Simulation summary

compound & symmetry & functional & directionally averaged hole effective mass (harmonic mean) [m_0] \\
\hline
HfSnS4 & P-3m1, no. 164 & DFT-LDA & 1.004 \\